First-principles data

Within PBE0-D3(BJ), the gas-phase reaction Pd(dmae)2 → Pd(dmae) + dmae (dmae: 2-dimethylaminoethoxo) is found to have a r(Pd-O), leaving ligand, reactant geometry of 1.988 angstrom, a r(Pd-N), leaving ligand, reactant geometry of 2.057 angstrom, a summed Wiberg-Mayer bond order to the departing ligand of 0.84, a Q_Bader(L), L = leaving ligand, reactant geometry of -0.40 e and a De (frozen fragment geometries) of 440 kJ mol⁻¹.